Crystal, Symmetry, Case, Functional, Remark, Result
tetragonal Gd2CoAl4Ge2 (001) surface, #139, thickness t = 9.7 Å, PBEsol+DMFT, 4f levels left out, calculated band gap 0.00 eV
monoclinic ordered Ag8Si0.5Ge0.5, #12, -, PBEsol, doubtful, D(E) averaged from about 0.4 eV below to about 0.4 eV above EF 0.259 states/eV per atom
monoclinic HfNb2MoB4, #12, -, r2SCAN, -, length of lattice vector a 5.647 angstrom; unit-cell parameter b 3.262 angstrom; c 10.83 angstrom; volumetric mass density 8.512 g/cc; avg. NN distance rNN 2.289 angstrom; average distance from Hf to its 6 nearest neighbors 2.376 angstrom
tetragonal Rh2ZnIn5, #84, "neutral C interstitial, 32 atoms per supercell", PBEsol, -, D(E) averaged from about 0.4 eV below to about 0.4 eV above EF 0.284 states/eV per atom
Sc3Se2, Pnma, "In substituting for Sc (site 2 of 3), 1 in 24", r2SCAN, -, D(E) averaged from about 0.4 eV below to about 0.4 eV above EF 0.577 states/eV per atom
tetragonal MgTiTa, #129, "Sc substituting for Ta, on 1 of 8 sublattice sites", r2SCAN, -, energy of substitution 0.64 eV
hexagonal YErNi6Si4, #191, -, r2SCAN, not the ground state; doubtful, ΔE_mix vs. P6/mmm YNi3Si2 and P6/mmm ErNi3Si2 0.529 meV atom⁻¹
tetragonal RhCo, #99, -, PBEsol, -, atomic volume 12.1 Å³ per atom
Ti2V2CN3, R-3m, -, r2SCAN, -, length of lattice vector a 2.966 angstrom; c 28.93 angstrom
tetragonal RhAl3, #136, -, r²SCAN+rVV10, -, D(E) averaged from about 0.4 eV below to about 0.4 eV above EF 0.200 states/eV per atom
trigonal Hf3ZrS6Se2, #156, "neutral Zr-on-Hf antisite (site 3 of 3), 36-site supercell, all Δμ = 0 relative to the elemental phases", r²SCAN+rVV10, doubtful: it includes the strain energy of another functional's geometry, ΔEf 0.00 eV
monoclinic ordered Hf0.125Zr0.875N, #12, "F substituting for N (site 4 of 4), on 1 of 24 sublattice sites", PBEsol, -, energy of substitution 0.51 eV